r²SCAN predicts that Ga2AlP3 [Cc] has an E_form of -0.6 eV per atom. PBE predicts that bcc indium (remark: doubtful) has a density of states within about 0.4 eV of the Fermi energy of 0.561 states/eV per atom. PBEsol predicts that a (10-10)-oriented Ti2CN surface [R-3m] (4.3 Å film) has a γ_surf of 3.6 J m-2. r²SCAN predicts that a (110)-oriented CsCl-type SiRu surface (4.1 Å film) has a work function φ of 4.8 eV.